First-principles data

Formula	Case	Method	Remark	Result
gaseous Rh(iPr-amd)⁻	quartet, anion of: (N,N'-diisopropylacetamidinato)rhodium	ωB97X-D3(BJ)	a ground state's spin is unsure	Hirshfeld atomic charge of Rh -0.38 e; Hirshfeld charge on the N,N'-diisopropylacetamidinato ligand -0.62 e; Hirshfeld spin density on Rh 2.77; Hirshfeld spin population on the N,N'-diisopropylacetamidinato ligand 0.22
on Rh(111), the step Rh(CH3C(O)CHC(CH2)O)(a) → Rh(a) + CH3C(O)CHC(CH2)O(a)	-	harmonic transition-state theory on rev-vdW-DF2	this method missed its lab check on barriers	log10 k_fwd (s⁻¹) at 200 °C 5.3; log10 k_fwd (s⁻¹) at 300 °C 6.6; log10 k_fwd (s⁻¹) at 400 °C 7.6; log10 of the reverse rate coefficient in s⁻¹ per surface site at 300 °C, for unit coverages of the reacting species 9.9